compound & space group & system & measured & theory & calculated energy gap [eV] \\
\hline
tetragonal Co4W & I4/m & - & - & HISS & 0.00 \\
BaIn4O7 & Pmmn & - & - & SG4 & 1.32 \\
orthorhombic SbInO3 & Pnma & - & - & HSE06 & 2.87 \\
orthorhombic Zn3SSeTe & Imm2 & uniaxial strain ε = +1.5% along [010] & - & HSE06@PBE & 1.94 \\
rhombohedral RbBrCl2 & R-3m & (0001) in-plane biaxial strain of +2%, no out-of-plane cell relaxation & - & GW (G₀W₀@PBE) & 5.10 \\
wurtzite-stannite Cu2HgGeS4 & Pmn21 & at 12 GPa & Cu2HgGeS4 (high-temperature orthorhombic, Pmn21) at ambient pressure: band gap = 1.6 eV & r2SCANh & 1.51 \\
orthorhombic TiZr3Se8 & Cmmm & uniaxial strain ε = -1.5% along [010] & - & HSE06 & 0.46 \\
hexagonal Fe6TiGe4Si2 & P6/mmm & uniaxial strain ε = -1.5% along [1-100] & - & HSE06 & 0.00 \\
tetragonal NbHfPbSrO6 & P4/nmm & at the lattice parameters of BaPbHfNbO6 & - & PBEsol & 0.00 \\
Na2GeBr3Cl2I & Cm & - & - & HSE06 & 1.95 \\
monoclinic Pb3Te2Br2 & C2/m & under biaxial strain of -0.75% in the (001) plane & - & HSE06 & 1.64 \\
cubic InRhRuHf & P-43m & - & - & revTPSS & 0.00 \\